Calculations on the gas-phase reaction NbF5(py) → NbF5 + pyridine (py: pyridine) with ωB97M-V//PBE0-D3(BJ) (remark: not checked against measurements) yield a DH_298 (bond dissociation enthalpy) of 127.2 kJ mol⁻¹, a ΔG (298 K, 1 bar) of 78 kJ mol⁻¹, a ΔG (500 K, 1 bar) of 44 kJ mol⁻¹ and a ΔG (700 K, 1 bar) of 10 kJ mol⁻¹.
Calculations on the gas-phase reaction BiF3 → BiF2 + F with PBE0-D3(BJ) (remark: not checked against measurements) yield a DH_298 (bond dissociation enthalpy) of 420.2 kJ mol⁻¹ and a ΔS of reaction at T = 298 K and p = 1 bar of 140 J/(mol K).
With ωB97M-V//PBE0-D3(BJ), we obtain for the gas-phase reaction SiMe3(vinyl) → SiMe3 + vinyl (remark: not checked against measurements) a DH_298 (bond dissociation enthalpy) of 426.5 kJ mol⁻¹, a ΔG (298 K, 1 bar) of 374 kJ mol⁻¹, a ΔG (500 K, 1 bar) of 338 kJ mol⁻¹ and a ΔG (700 K, 1 bar) of 302 kJ mol⁻¹.
Calculations on the gas-phase reaction WF4Cl2 → WF4Cl + Cl with r²SCAN-D4//PBE0-D3(BJ) yield a DH_298 (bond dissociation enthalpy) of 324.4 kJ mol⁻¹.
With ωB97M(2)//PBE0-D3(BJ), we obtain for the gas-phase reaction Sr(OEt)2 → Sr(OEt) + OEt (remark: not checked against measurements) a DH_298 (bond dissociation enthalpy) of 371.0 kJ mol⁻¹.
Calculations on the gas-phase reaction Al(CF3)3 → Al(CF3)2 + CF3 with CCSD(T)//PBE0-D3(BJ) (remark: not checked against measurements) yield a DH_298 (bond dissociation enthalpy) of 311.9 kJ mol⁻¹.
Calculations on the gas-phase reaction GeMe2(OH)2 → GeMe(OH)2 + Me with r²SCAN-D4//PBE0-D3(BJ) yield a DH_298 (bond dissociation enthalpy) of 306.7 kJ mol⁻¹.
Calculations on the gas-phase reaction AlI2 → AlI + I with PBE0-D3(BJ) (remark: not checked against measurements) yield a DH_298 (bond dissociation enthalpy) of 176.3 kJ mol⁻¹ and a ΔS of reaction at T = 298 K and p = 1 bar of 102 J/(mol K).
With ωB97M(2)//PBE0-D3(BJ), we obtain for the gas-phase reaction AsFCl2 → AsCl2 + F a DH_298 (bond dissociation enthalpy) of 441.4 kJ mol⁻¹.
Calculations on the gas-phase reaction Rh(MeCp)(cod) → Rh(MeCp) + cod (cod: 1,5-cyclooctadiene) with ωB97M(2)//PBE0-D3(BJ) (remark: not checked against measurements) yield a DH_298 (bond dissociation enthalpy) of 404.7 kJ mol⁻¹.
With PBE0-D3(BJ), we obtain for the gas-phase reaction Si(CH2tBu)F3 → SiF3 + CH2tBu a DH_298 (bond dissociation enthalpy) of 396.8 kJ mol⁻¹ and a ΔS of reaction at T = 298 K and p = 1 bar of 193 J/(mol K).
With PBE0-D3(BJ), we obtain for the gas-phase reaction TiI4 → TiI3 + I a DH_298 (bond dissociation enthalpy) of 229.2 kJ mol⁻¹ and a ΔS of reaction at T = 298 K and p = 1 bar of 152 J/(mol K).
With ωB97M(2)//PBE0-D3(BJ), we obtain for the gas-phase reaction GaMe2(OAc) → GaMe2 + OAc (remark: not checked against measurements) a DH_298 (bond dissociation enthalpy) of 495.8 kJ mol⁻¹.
Calculations on the gas-phase reaction TaBr4 → TaBr3 + Br with CCSD(T)//PBE0-D3(BJ) (remark: a ground state's spin is unsure) yield a DH_298 (bond dissociation enthalpy) of 367.8 kJ mol⁻¹.
With CCSD(T)//PBE0-D3(BJ), we obtain for the gas-phase reaction PtBr → Pt + Br (remark: not checked against measurements; spin-orbit coupling is treated only roughly; a ground state's spin is unsure; the program warned about an electronic state) a DH_298 (bond dissociation enthalpy) of 247.9 kJ mol⁻¹.
With CCSD(T)//PBE0-D3(BJ), we obtain for the gas-phase reaction TaCl4(Me-amd) → TaCl4 + Me-amd (Me-amd: N,N'-dimethylacetamidinato) (remark: not checked against measurements; the program warned about an electronic state) a DH_298 (bond dissociation enthalpy) of 411.7 kJ mol⁻¹.
Calculations on the gas-phase reaction ZrF3(OH) → ZrF2(OH) + F with ωB97M(2)//PBE0-D3(BJ) (remark: not checked against measurements) yield a DH_298 (bond dissociation enthalpy) of 647.2 kJ mol⁻¹.
With CCSD(T)//PBE0-D3(BJ), we obtain for the gas-phase reaction AlMe2Cl → AlMe2 + Cl (remark: not checked against measurements) a DH_298 (bond dissociation enthalpy) of 509.1 kJ mol⁻¹.
With CCSD(T)//PBE0-D3(BJ), we obtain for the gas-phase reaction PHMe2 → PMe2 + H a DH_298 (bond dissociation enthalpy) of 333.8 kJ mol⁻¹.
Calculations on the gas-phase reaction WF → W + F with CCSD(T)//PBE0-D3(BJ) (remark: a ground state's spin is unsure) yield a DH_298 (bond dissociation enthalpy) of 512.6 kJ mol⁻¹.
Calculations on the gas-phase reaction NI3 → NI2 + I with r²SCAN-D4//PBE0-D3(BJ) (remark: not checked against measurements) yield a DH_298 (bond dissociation enthalpy) of 73.6 kJ mol⁻¹.
With ωB97M-V//PBE0-D3(BJ), we obtain for the gas-phase reaction MoF5(NEt2) → MoF5 + NEt2 (remark: not checked against measurements; unsure, as CCSD(T) disagrees) a DH_298 (bond dissociation enthalpy) of 181.5 kJ mol⁻¹, a ΔG (298 K, 1 bar) of 120 kJ mol⁻¹, a ΔG (500 K, 1 bar) of 78 kJ mol⁻¹ and a ΔG (700 K, 1 bar) of 37 kJ mol⁻¹.
With CCSD(T)//PBE0-D3(BJ), we obtain for the gas-phase reaction W(C2Me2)(CO)5 → W(C2Me2)(CO)4 + CO (C2Me2: 2-butyne) a DH_298 (bond dissociation enthalpy) of 76.7 kJ mol⁻¹.
Calculations on the gas-phase reaction Hf(hmds)(OMe)3 → Hf(OMe)3 + hmds (hmds: bis(trimethylsilyl)amido) with CCSD(T)//PBE0-D3(BJ) (remark: not checked against measurements) yield a DH_298 (bond dissociation enthalpy) of 477.9 kJ mol⁻¹.